Simulation summary

At the MACE-MPA-0+D3(BJ) (machine-learned potential) level, In<sub>2</sub>Ga<sub>2</sub>TeS<sub>5</sub> (Cm, no. 8) shows a shear modulus (Hill average) of 18.27 GPa, a Young's modulus (Hill average) of 46.55 GPa, a highest zone-centre vibration of the computed cell of 359.3 cm⁻¹, an energy of mixing from InGaS3 and InGaTe3 in the Cmc21 structure of 26.76 meV/atom and a Poisson's ratio (Hill average) of 0.274. At the MACE-MPA-0 (machine-learned potential) level, Ag<sub>3</sub>NiAl<sub>4</sub> (P4/mmm, no. 123) shows a shear modulus (Hill average) of 23.10 GPa, a Young's modulus (Hill average) of 63.80 GPa, an elastic constant C11 of 125.7 GPa, an elastic constant C12 of 73.37 GPa, an elastic constant C13 of 76.48 GPa and an elastic constant C33 of 103.8 GPa. According to PET-OMAD-S (machine-learned potential), AgInSn (Ima2) has a shear modulus (Hill average) of 19.52 GPa, a Young's modulus (Hill average) of 53.15 GPa, a Poisson's ratio (Hill average) of 0.362, a longitudinal speed of sound in a polycrystal of 3.249 km/s, a transverse speed of sound in a polycrystal of 1.512 km/s and an elastic Debye temperature of 180.6 K. According to MACE-MPA-0 (machine-learned potential), HfTiMoPt (I4/mmm, no. 139) has a shear modulus (Hill average) of 66.22 GPa, a Young's modulus (Hill average) of 175.5 GPa, a highest zone-centre vibration of the computed cell of 217.7 cm⁻¹, an energy of mixing from Hf2MoPt and Ti2MoPt in the P4/mmm structure of 28.85 meV/atom, a Poisson's ratio (Hill average) of 0.325 and a longitudinal speed of sound in a polycrystal of 4.495 km/s. According to MACE-MPA-0 (machine-learned potential), Pb<sub>2</sub>AlTaO<sub>6</sub> (P4/mmm, no. 123) has a shear modulus (Hill average) of 96.08 GPa, a Young's modulus (Hill average) of 242.5 GPa, an elastic constant C11 of 304.3 GPa, an elastic constant C12 of 106.0 GPa, an elastic constant C13 of 115.6 GPa and an elastic constant C33 of 249.4 GPa. According to PET-OMAD-S (machine-learned potential), Ga<sub>4</sub>SnSb<sub>2</sub>S (I-42m, no. 121) has a shear modulus (Hill average) of 26.06 GPa, a Young's modulus (Hill average) of 66.18 GPa, an elastic constant C11 of 72.28 GPa, an elastic constant C12 of 37.68 GPa, an elastic constant C13 of 35.73 GPa and an elastic constant C33 of 68.88 GPa. At the PET-OMAD-S (machine-learned potential) level, Ba2CaTe3 (P-3m1) shows a shear modulus (Hill average) of 19.88 GPa, a Young's modulus (Hill average) of 49.82 GPa, an elastic constant C11 of 56.52 GPa, an elastic constant C12 of 19.74 GPa, an elastic constant C13 of 23.58 GPa and an elastic constant C33 of 55.58 GPa. According to PET-OMat-S (machine-learned potential), Ti<sub>3</sub>IrRh<sub>2</sub> (P4/mmm, no. 123) has a shear modulus (Hill average) of 60.28 GPa, a Young's modulus (Hill average) of 163.8 GPa, an elastic constant C11 of 295.6 GPa, an elastic constant C12 of 127.1 GPa, an elastic constant C13 of 158.9 GPa and an elastic constant C33 of 261.8 GPa. At the PET-OMAD-S (machine-learned potential) level, Ti5Rh (P4/mmm) shows a shear modulus (Hill average) of 40.87 GPa, a Young's modulus (Hill average) of 109.9 GPa, an elastic constant C11 of 172.9 GPa, an elastic constant C12 of 96.77 GPa, an elastic constant C13 of 96.68 GPa and an elastic constant C33 of 139.9 GPa. According to MACE-MPA-0 (machine-learned potential), Ba<sub>2</sub>LaZrO<sub>6</sub> (C2/m, no. 12) has a shear modulus (Hill average) of 30.97 GPa, a Young's modulus (Hill average) of 83.51 GPa, a Poisson's ratio (Hill average) of 0.348, a longitudinal speed of sound in a polycrystal of 4.806 km/s, a transverse speed of sound in a polycrystal of 2.320 km/s and an elastic Debye temperature of 300.0 K. At the PET-MAD-S 1.6 (machine-learned potential) level, Ba<sub>2</sub>ZnCd<sub>3</sub>Ge<sub>4</sub> (C222, no. 21) shows a shear modulus (Hill average) of 27.27 GPa, a Young's modulus (Hill average) of 68.94 GPa, a Poisson's ratio (Hill average) of 0.264, a longitudinal speed of sound in a polycrystal of 3.578 km/s, a transverse speed of sound in a polycrystal of 2.026 km/s and an elastic Debye temperature of 231.9 K. At the MACE-MPA-0 (machine-learned potential) level, WTaNbRu<sub>3</sub> (P4mm, no. 99) shows a shear modulus (Hill average) of 71.80 GPa, a Young's modulus (Hill average) of 192.8 GPa, an elastic constant C11 of 339.9 GPa, an elastic constant C12 of 81.94 GPa, an elastic constant C13 of 169.6 GPa and an elastic constant C33 of 335.8 GPa. According to PET-OMat-S (machine-learned potential), Cd<sub>3</sub>Hg<sub>2</sub>Zn<sub>2</sub>Se<sub>7</sub> (R3m, no. 160) has a shear modulus (Hill average) of 17.18 GPa, a Young's modulus (Hill average) of 45.75 GPa, an elastic constant C11 of 70.44 GPa, an elastic constant C12 of 32.04 GPa, an elastic constant C13 of 30.00 GPa and an elastic constant C33 of 82.36 GPa. At the DFT (PBEsol) level, RbLiCdF<sub>6</sub> (P312, no. 149) shows a shear modulus (Hill average) of 8.21 GPa, a Young's modulus (Hill average) of 22.18 GPa, an elastic constant C11 of 37.63 GPa, an elastic constant C12 of 24.60 GPa, an elastic constant C13 of 16.62 GPa and an elastic constant C33 of 33.72 GPa. At the DFT (PBEsol) level, Rb<sub>2</sub>Ca<sub>2</sub>SbBi (P4mm, no. 99) shows a shear modulus (Hill average) of 9.48 GPa, a Young's modulus (Hill average) of 24.26 GPa, an elastic constant C11 of 37.11 GPa, an elastic constant C12 of 4.76 GPa and an elastic constant C13 of 13.07 GPa. At the HSE12s level, GaIn<sub>3</sub>N<sub>3</sub>As (P3m1, no. 156) shows a shear modulus (Hill average) of 41.62 GPa, a Young's modulus (Hill average) of 111.6 GPa, an elastic constant C11 of 180.0 GPa, an elastic constant C12 of 75.70 GPa, an elastic constant C13 of 79.73 GPa and an elastic constant C33 of 222.6 GPa. According to DFT (PBEsol), Cs2TlInCl4 (P2/m) has a shear modulus (Hill average) of 6.77 GPa, a Young's modulus (Hill average) of 18.13 GPa, a Poisson's ratio (Hill average) of 0.339, a longitudinal speed of sound in a polycrystal of 2.573 km/s and a transverse speed of sound in a polycrystal of 1.268 km/s. According to DFT (PBEsol), NaAsSe<sub>2</sub> (R-3m, no. 166) has a shear modulus (Hill average) of 27.52 GPa, a Young's modulus (Hill average) of 68.57 GPa, an elastic constant C11 of 95.98 GPa, an elastic constant C12 of 23.77 GPa and an elastic constant C13 of 26.03 GPa. At the MACE-MPA-0 (machine-learned potential) level, Sr2CdO3 (Immm) shows a shear modulus (Hill average) of 47.61 GPa, a Young's modulus (Hill average) of 121.8 GPa, a Poisson's ratio (Hill average) of 0.279, a longitudinal speed of sound in a polycrystal of 5.187 km/s, a transverse speed of sound in a polycrystal of 2.873 km/s and an elastic Debye temperature of 377.3 K. At the WC level, Ba<sub>2</sub>PdO<sub>4</sub> (Cmmm, no. 65) shows a shear modulus (Hill average) of 35.67 GPa, a Young's modulus (Hill average) of 94.10 GPa, a Poisson's ratio (Hill average) of 0.319, a longitudinal speed of sound in a polycrystal of 4.949 km/s, a transverse speed of sound in a polycrystal of 2.551 km/s and an elastic Debye temperature of 317.2 K. According to DFT (PBEsol), NaMg<sub>2</sub>AlS<sub>4</sub> (I-42m, no. 121) has a shear modulus (Hill average) of 13.84 GPa, a Young's modulus (Hill average) of 37.69 GPa, an elastic constant C11 of 83.26 GPa, an elastic constant C12 of 42.13 GPa and an elastic constant C13 of 45.40 GPa. At the PET-OMat-S (machine-learned potential) level, LiCa3Ru2Ga6 (R3m) shows a shear modulus (Hill average) of 36.72 GPa, a Young's modulus (Hill average) of 94.06 GPa, a highest zone-centre vibration of the computed cell of 312.7 cm⁻¹, an energy of mixing from Ca2RuGa3 and Li2RuGa3 in the R-3m structure of 2.830 meV/atom, a Poisson's ratio (Hill average) of 0.281 and a longitudinal speed of sound in a polycrystal of 4.674 km/s. At the PET-OMAD-S (machine-learned potential) level, Ca<sub>6</sub>SeS<sub>5</sub> (C2/m, no. 12) shows a shear modulus (Hill average) of 38.94 GPa, a Young's modulus (Hill average) of 95.82 GPa, a highest zone-centre vibration of the computed cell of 268.9 cm⁻¹, a Poisson's ratio (Hill average) of 0.230, a longitudinal speed of sound in a polycrystal of 6.177 km/s and a transverse speed of sound in a polycrystal of 3.657 km/s. According to r2SCAN meta-GGA, SiGe (Pmma, no. 51) has a shear modulus (Hill average) of 62.80 GPa, a Young's modulus (Hill average) of 151.3 GPa, an energy relative to the zinc blende structure of -4.01 meV/atom, a Poisson's ratio (Hill average) of 0.205 and a Vickers hardness (empirical estimate) of 9.483 GPa. According to MACE-MPA-0 (machine-learned potential), CaCuPN (P4/nmm) has a shear modulus (Hill average) of 51.32 GPa, a Young's modulus (Hill average) of 130.8 GPa, an elastic constant C11 of 153.8 GPa, an elastic constant C12 of 40.41 GPa, an elastic constant C13 of 77.56 GPa and an elastic constant C33 of 193.1 GPa. At the SevenNet-0+D3(BJ) (machine-learned potential) level, Ba2MgF6 (P-3m1) shows a shear modulus (Hill average) of 32.38 GPa, a Young's modulus (Hill average) of 84.29 GPa, an elastic constant C11 of 112.1 GPa, an elastic constant C12 of 42.04 GPa, an elastic constant C13 of 54.81 GPa and an elastic constant C33 of 111.3 GPa. At the PET-OMat-S (machine-learned potential) level, HfCuNi<sub>3</sub>Zn (R3m, no. 160) shows a shear modulus (Hill average) of 70.18 GPa, a Young's modulus (Hill average) of 183.3 GPa, an elastic constant C11 of 256.5 GPa, an elastic constant C12 of 105.0 GPa, an elastic constant C13 of 102.4 GPa and an elastic constant C33 of 282.5 GPa. According to PET-OMat-S (machine-learned potential), LiYAl4 (P-3m1) has a shear modulus (Hill average) of 36.96 GPa, a Young's modulus (Hill average) of 92.90 GPa, an elastic constant C11 of 127.0 GPa, an elastic constant C12 of 34.36 GPa, an elastic constant C13 of 31.73 GPa and an elastic constant C33 of 123.8 GPa. According to PET-MAD-S 1.6 (machine-learned potential), Ti<sub>4</sub>MoAl (P4/mmm, no. 123) (remark: doubtful: the cell is unstable against strain in DFT) has a shear modulus (Hill average) of 36.85 GPa, a Young's modulus (Hill average) of 100.3 GPa, an elastic constant C11 of 161.6 GPa, an elastic constant C12 of 96.38 GPa, an elastic constant C13 of 102.8 GPa and an elastic constant C33 of 152.6 GPa. At the DFT (PBEsol) level, BaYCa<sub>2</sub>Pt (P4/mmm, no. 123) shows a shear modulus (Hill average) of 17.18 GPa, a Young's modulus (Hill average) of 44.29 GPa, an elastic constant C11 of 60.53 GPa, an elastic constant C12 of 18.19 GPa, an elastic constant C13 of 18.21 GPa and an elastic constant C33 of 89.25 GPa. At the MACE-MPA-0 (machine-learned potential) level, NaAgS (P-6m2, no. 187) shows a shear modulus (Hill average) of 4.85 GPa, a Young's modulus (Hill average) of 13.91 GPa, an elastic constant C11 of 74.31 GPa, an elastic constant C12 of 73.29 GPa, an elastic constant C13 of 10.22 GPa and an elastic constant C33 of 38.35 GPa. At the DFT (PBEsol) level, Ba2ZnAsP (Ima2) shows a shear modulus (Hill average) of 21.33 GPa, a Young's modulus (Hill average) of 54.99 GPa, a highest zone-centre vibration of the computed cell of 248.6 cm⁻¹, an energy of mixing from Ba2ZnAs2 and Ba2ZnP2 in the Ibam structure of 3.161 meV/atom, a Poisson's ratio (Hill average) of 0.289 and a longitudinal speed of sound in a polycrystal of 3.722 km/s.